WTa3S7Te [No. 6] was studied in r²SCAN+rVV10, where its near-Fermi-level density of states (DOS, window half-width ≈ 0.4 eV) equals 0.494 states/eV per atom. HfFe2Pd9 [No. 123] (+2% equibiaxial strain in (110), other strain components zero) was studied in GGA-PBEsol, where its avg. NN distance rNN equals 2.740 angstrom, its distance from iron to the closest atom in its first coordination shell equals 2.732 angstrom and its maximum first-shell bond length around iron equals 2.799 angstrom.